Calculated properties

a Pca2_1 Hf<sub>0.5</sub>Zr<sub>0.5</sub>O<sub>2</sub> (001) slab in vacuum (6 cation layers) (polar axis c, Hf and Zr in alternate planes, 1×2 cell, with 2 × (OH⁻ added on the positive face and H⁺ added on the negative face), doped with 1 N for O and 1 F for O per 53 Å² cell, dopants in the middle layers) was studied in LDA on r2SCAN+rVV10 geometries (remark: not checked against measurements; sensitive to the arrangement of H; its sign can depend on which middle layer the dopants took), where its change in the vacuum level difference across the slab relative to the undoped slab (positively polarised face minus negatively polarised face) equals -0.22 eV.
Within LDA on r2SCAN+rVV10 geometries, a free-standing (001) film of 6 cation layers cut from polar orthorhombic (Pca21) HfO2 (polar axis c, 1×2 cell, with 2 × (OH⁻ added on the positive face and H⁺ added on the negative face), doped with 1 Ta for Hf and 1 N for O per 52 Å² cell, dopants in the outermost cation layer at the polarization's negative face) (remark: not checked against measurements; sensitive to the arrangement of H) is found to have a change in the vacuum level difference across the slab relative to the undoped slab (positively polarised face minus negatively polarised face) of -1.14 eV.